Simulation summary

orthorhombic In$_{5}$Sc$_{3}$ [Cmmm] | HSE06 | near-Fermi-level density of states (DOS, window half-width ≈ 0.4 eV) 0.458 states/eV per atom